Within r2SCAN+rVV10, Bi7ZrSb24Se48 (Cm) is found to have a formation energy of -0.3 eV per atom.
Within r2SCAN+rVV10, hexagonal copper silicide (Cu$_7$Si) (P-6m2, #187) is found to have a density of 8.64 g/cm³, an energy above competing phases of 7 meV/atom, a cohesive energy of 4.27 eV/atom and a states at Fermi level of 0.26 per eV per atom.
Sr15RhGe16O48 (Fmm2) was studied in r2SCANh, where its calculated band gap equals 1.9 eV.
Within r²SCAN, orthorhombic B6Fe2Sm (Immm) is found to have a shear modulus of 170 GPa and a Young's modulus of 400 GPa.
Within the study of a defect in HSE06 (with r2SCAN+rVV10's lattice and size correction), O on N's site in (C4H4N2)(C2I2) (P-1) is found to have a defect's acceptor level by HSE06, above the valence-band top of 3.43 eV, a defect's deepest level by HSE06, from the nearer band edge of 0.61 eV and a dopant donor level below the conduction-band bottom, by HSE06 of 2.83 eV.
NdCuIn (P-62m) was studied in r²SCAN, where its density equals 7.95 g/cm³, its energy above competing phases equals -11 meV/atom and its states at Fermi level equals 0.54 per eV per atom.
Within RPBE, the (110) surface of MgNi2Sn (Fm-3m) is found to have an adsorption energy of OH by RPBE of -0.50 eV, an adsorption energy of Cl by RPBE of -1.31 eV and an adsorption energy of Cl less that of OH by RPBE of -0.81 eV.
monoclinic barium vanadium oxide (Ba$_3$V$_4$O$_{13}$) (C2/c, #15) was studied in r²SCAN, where its electronic permittivity equals 3.32, its lowest optical vibration at Γ equals 51 cm⁻¹ and its highest vibration at Γ, with the longitudinal shift equals 986 cm⁻¹.
triclinic indium niobium oxide (InNbO$_3$) (P1, #1) was studied in HSE06, where its volume equals 15 Å³ per atom.
Within r²SCAN, monoclinic MgB$_2$O$_4$ (C2/c, #15) is found to have a formation energy of -2.7 eV per atom.
A (11-21) slab of trigonal Ba$_3$Si$_6$O$_{12}$N$_2$ (P-3, #147) was studied in r²SCAN, where its surface energy equals 1.0 J/m².
Within r2SCAN+rVV10, NaInAl2Te4 (I422) is found to have a bulk modulus of 27 GPa.
Within HSE06, cubic ordered PbZr$_{0.125}$Ti$_{0.875}$O$_3$ (Pm-3m, #221) is found to have a calculated band gap of 2.8 eV.
Ag on Zn's site in Cd7ZnTe8 (F-43m) was studied in r2SCAN+rVV10, against HSE06's band edges, where its defect's acceptor level, above the valence-band top equals 0.17 eV, its defect's deepest level, from the nearer band edge equals 0.17 eV, its peak of the defect's emission equals 1.38 eV and its defect's classical barrier to capture equals 8.61 eV.
monoclinic HgCu$_2$GeTeSe$_3$ (Cm, #8) was studied in HSE06, where its calculated band gap equals 0.5 eV.
Within r²SCAN, cubic Pr$_7$TiNi$_8$Bi$_8$ intermetallic (F-43m, #216) is found to have a volume of 24 Å³ per atom.
Li2CuSn (F-43m) was studied in r2SCAN+rVV10, where its formation energy equals -0.3 eV per atom.
Within r²SCAN, orthorhombic SrPdGa$_2$ intermetallic (Cmcm, #63) is found to have a formation energy of -0.7 eV per atom.
Within r²SCAN, trigonal chromium niobium iodide (CrNbI$_6$) (P-31m, #162) is found to have a density of 4.77 g/cm³, an energy above competing phases of 41 meV/atom and a cohesive energy of 2.79 eV/atom.
Within HSE06, α-Al2O3 (R-3c) is found to have a calculated band gap of 8.1 eV. In experiments on it, the band gap is 9.0 eV (sapphire).
Within r²SCAN, a (0001) slab of hexagonal scandium tin antimonide (Sc$_{10}$Sn$_3$Sb$_3$) (P-62m, #189) is found to have an adsorption energy of whole H2 in r2SCAN of -0.19 eV.
cubic titanium aluminum carbide (Ti$_3$AlC$_4$) (Pm-3m, #221) was studied in r2SCAN, harmonic, where its lowest optical phonon at Γ (negative if imaginary) by r2SCAN equals 241 cm⁻¹, its highest phonon at Γ without the LO shift by r2SCAN equals 613 cm⁻¹, its lowest phonon among the waves that double the cell (negative if imaginary) by r2SCAN equals 182 cm⁻¹, its most imaginary phonon (negative, or 0 if there is none) by r2SCAN equals 0 cm⁻¹, its top of the phonon spectrum by r2SCAN equals 729 cm⁻¹ and its mean phonon frequency by r2SCAN equals 423 cm⁻¹.
HgZnTe2 (I-42d) was studied in the study of doping limits (r2SCAN+rVV10, against HSE06's band edges), where its p-type doping limit above the valence-band top equals -0.40 eV, its n-type doping limit below the conduction-band bottom equals 0.07 eV and its lower doping limit equals -0.40 eV.
Within r²SCAN, TmTi2Pd9 (P4/mmm) is found to have a volume of 15 Å³ per atom.
Within r²SCAN, cubic nickel antimonide (NiSb$_3$) (Im-3, #204) is found to have a density of 7.26 g/cm³, an energy above competing phases of 16 meV/atom, a cohesive energy of 3.18 eV/atom and a states at Fermi level of 0.62 per eV per atom.
Within r2SCAN+rVV10, delta-SrSiO$_3$ is found to have a mean electron effective mass of 0.49 electron masses.
Within r²SCAN, monoclinic Ti$_3$CO (C2/c, #15) is found to have a surface energy of the lowest termination of the easiest face of 1.83 J/m² and a work function of the lowest termination of the easiest face of 2.97 eV.
Within r²SCAN, Re at infinite dilution in delta′-NbN (P6$_3$/mmc, #194) is found to have a heat of solution of Re on Nb's site of 2.21 eV, a heat of solution of Re on Nb's site at saturation of 2.21 eV, a change of volume by one atom of Re on Nb's site of -1.5 Å³ and a binding energy of Re on Nb's site with a vacancy of 0.24 eV.
Within r²SCAN, orthorhombic Sc$_6$Co$_5$ intermetallic (Immm, #71) is found to have an energy of the cheapest swap of two unlike atoms of 2.66 eV.
Within r²SCAN, orthorhombic titanium nickel boride (TiNi$_2$B$_4$) (Immm, #71) is found to have a net magnetic moment of 0.0 μB per atom.
orthorhombic YLiSiO$_4$ (Pnma, #62) was studied in r²SCAN, where its volume equals 12 Å³ per atom.
Within r2SCAN+U+rVV10, trigonal NiNaIO$_6$ (P312, #149) is found to have an electrons' least distance to the next band, among the states near their edge of 0.30 eV, an electron mass in the lightest direction of 4.00 mₑ, an electron mass in the heaviest direction of 4.89 mₑ, a distance from the electrons' edge to the other spin's of 0.00 eV, an electrons' distance to the next band at their edge of 0.45 eV and a holes' least distance to the next band, among the states near their edge of 0.01 eV.